Simulation summary

DFT-PBEsol predicts that monoclinic Sn₂Au in C2/m has a ⟨d⟩ from the Au site to its 10 NNs of 3.024 Å.